compound, symmetry, method, shear modulus G [GPa], E [GPa]
LaCo3CuC, P6/mmm, DFT (r2SCAN), 75.7, 195
Mo2V4O13, P1, r2SCAN+U, 49, 119
1T-zirconium(IV) telluride, -, r2SCAN+rVV10, 20.5, 49.2
PbLa2Te, R-3m, r2SCAN+rVV10, 28, 70
CuCeSi, P6_3/mmc, DFT (r2SCAN), 52, 129
2H-tin(IV) sulfide, P-3m1, r2SCAN+rVV10, 23, 56
Si2BP, I-42d, r2SCAN+rVV10, 106, 248
Ga2Sr3O6, P-1, DFT (r2SCAN), 32, 82
NbRhSr2O6, R-3, DFT (r2SCAN), 53, 146
Ti9O2N4, P-3c1, DFT (r2SCAN), 138, 345
AlTa6Sb, Pm-3, DFT (r2SCAN), 51, 141
PbAl2O7B2, R32, DFT (r2SCAN), 29, 80
Ga2NiCa, Cmcm, DFT (r2SCAN), 40, 100
NbVGaC, P-3m1, DFT (r2SCAN), 107, 269
KTi4N5, R-3m, DFT (r2SCAN), 125, 309
ZnPt3Sm4, Pmm2, DFT (r2SCAN), 26, 71